Computed values

When the (010) surface of In2Te in Cmcm (19.4 Å film) is calculated with r2SCAN meta-GGA, the surface energy σ is 0.3 J/m2.

We ran PET-OMAD-S (machine-learned potential) on a (11-20)-oriented rhombohedral Hg<sub>2</sub>Cd<sub>3</sub>SeTe<sub>4</sub> surface in #160 (6.8 Å film) and found that its surface energy σ is 0.2 J/m2.

When a (11-20)-oriented hexagonal SnCoMg<sub>2</sub> surface in #194 (8.8 Å film) is calculated with SevenNet-0 (machine-learned potential), the surface energy σ is 0.9 J/m2.

When the (001) surface of Ti3Zn2N in P4132 (5.1 Å film) is calculated with HSE06 hybrid DFT (remark: doubtful: it includes the strain energy of another functional's geometry), the surface energy σ is 2.2 J/m2.

When a (10-10)-oriented hexagonal Zn<sub>6</sub>HfSc<sub>2</sub> surface in #191 (19.3 Å film) is calculated with r2SCAN meta-GGA, the surface energy σ is 1.6 J/m2.

We ran HSE12s on a (010)-oriented orthorhombic Rh<sub>2</sub>Cr surface in #63 (20.5 Å film) (remark: doubtful: it includes the strain energy of another functional's geometry) and found that its surface energy σ is 2.8 J/m2.

When a (001)-oriented orthorhombic Bi<sub>3</sub>Sr<sub>2</sub> surface in #52 (13.1 Å film) is calculated with r2SCAN meta-GGA (remark: doubtful: the cells may differ in a second way, such as a distortion that only some of them made, so their differences needn't come from the stated change), the surface energy σ is 0.6 J/m2.

When a (0001)-oriented rhombohedral In<sub>2</sub>Ti<sub>3</sub> surface in #166 (4.9 Å film) is calculated with r2SCAN meta-GGA (remark: doubtful: it includes the strain energy of another functional's geometry), the surface energy σ is 1.6 J/m2.

When a (001)-oriented tetragonal Ag<sub>8</sub>Cr surface in #139 (8.1 Å film) is calculated with GGA-PBEsol, the surface energy σ is 1.2 J/m2.

When the (10-10) surface of AcOH in R-3m (3.6 Å film) is calculated with HISS (remark: doubtful: it includes the strain energy of another functional's geometry), the surface energy σ is 0.9 J/m2.

When the (110) surface of La2O in P4/mmm (10.2 Å film) is calculated with r2SCAN meta-GGA, the surface energy σ is 0.7 J/m2.

When a (11-20)-oriented trigonal InAgAu<sub>2</sub>Co surface in #156 (4.3 Å film) is calculated with PET-OMat-S (machine-learned potential) (remark: doubtful: the cells may differ in a second way, such as a distortion that only some of them made, so their differences needn't come from the stated change), the surface energy σ is 0.7 J/m2.

We ran PET-OMat-S (machine-learned potential) on a (100)-oriented tetragonal NbGeAs surface in #129 (5.3 Å film) and found that its surface energy σ is 1.5 J/m2.

When a (10-10)-oriented L11 CuAu surface (12.2 Å film) is calculated with EAM (force field), the surface energy σ is 1.5 J/m2.

We ran r2SCAN+D3(BJ)+SOC on the (11-20) surface of PtPd3 in P-6m2 (5.5 Å film) (remark: doubtful: it includes the strain energy of another functional's geometry) and found that its surface energy σ is 2.3 J/m2.

When a (110)-oriented monoclinic In<sub>4</sub>Sr<sub>3</sub>Ge<sub>2</sub> surface in #12 (8.6 Å film) is calculated with PET-OMat-S (machine-learned potential), the surface energy σ is 0.5 J/m2.

When a (11-20)-oriented rhombohedral NiMnF<sub>6</sub> surface in #148 (7.4 Å film) is calculated with r2SCAN meta-GGA, the surface energy σ is 1.2 J/m2.

We ran PET-OMat-S (machine-learned potential) on the (110) surface of Zr2AuAg in P4/mmm (6.5 Å film) and found that its surface energy σ is 1.3 J/m2.

When a (10-10)-oriented hexagonal Cu<sub>2</sub>AuY<sub>3</sub>Mg<sub>3</sub> surface in #189 (19.2 Å film) is calculated with GGA-PBEsol, the surface energy σ is 1.3 J/m2.

We ran r2SCAN meta-GGA on a (010)-oriented orthorhombic AlGa<sub>2</sub>PAs<sub>2</sub> surface in #44 (7.9 Å film) and found that its surface energy σ is 0.8 J/m2.

We ran HSE06 hybrid DFT on a (110)-oriented tetragonal Li<sub>2</sub>BrI surface in #122 (10.7 Å film) and found that its surface energy σ is 0.1 J/m2.

We ran PET-OMAD-S (machine-learned potential) on a (010)-oriented orthorhombic P<sub>4</sub>N<sub>6</sub>O surface in #58 (10.3 Å film) and found that its surface energy σ is 1.1 J/m2.

When a (001)-oriented orthorhombic AgCa<sub>2</sub>N surface in #63 (4.9 Å film) is calculated with SG4 (remark: doubtful: it includes the strain energy of another functional's geometry), the surface energy σ is 0.7 J/m2.

When a (11-20)-oriented hexagonal AlRbPH surface in #186 (7.9 Å film) is calculated with WC (remark: doubtful: it includes the strain energy of another functional's geometry), the surface energy σ is 0.6 J/m2.

When a (100)-oriented tetragonal Al<sub>4</sub>Ag<sub>2</sub>Ni surface in #107 (5.7 Å film) is calculated with r2SCAN meta-GGA (remark: doubtful: it includes the strain energy of another functional's geometry), the surface energy σ is 1.0 J/m2.

When a (001)-oriented pyrite-type SiN<sub>2</sub> surface (6.7 Å film) is calculated with PET-OMat-S (machine-learned potential), the surface energy σ is 2.1 J/m2.

When a (010)-oriented monoclinic AgCa<sub>5</sub> surface in #12 (7.7 Å film) is calculated with vdW-DF2 (remark: doubtful: it includes the strain energy of another functional's geometry), the surface energy σ is 0.6 J/m2.

We ran PET-OMAD-S (machine-learned potential) on a (010)-oriented monoclinic ZnBe<sub>2</sub>Se<sub>3</sub> surface in #9 (5.6 Å film) and found that its surface energy σ is 0.5 J/m2.

We ran GGA-PBEsol on a (110)-oriented orthorhombic Al<sub>3</sub>Ag<sub>7</sub> surface in #25 (9.4 Å film) and found that its surface energy σ is 0.9 J/m2.

We ran r2SCAN meta-GGA on a (100)-oriented tetragonal ZnLiRbO<sub>2</sub> surface in #119 (7.0 Å film) and found that its surface energy σ is 0.8 J/m2.

When a (101)-oriented tetragonal AgZrMg surface in #129 (12.6 Å film) is calculated with GGA-PBEsol, the surface energy σ is 1.5 J/m2.

When a (100)-oriented orthorhombic CoScH<sub>3</sub> surface in #63 (6.9 Å film) is calculated with PET-OMat-S (machine-learned potential), the surface energy σ is 1.4 J/m2.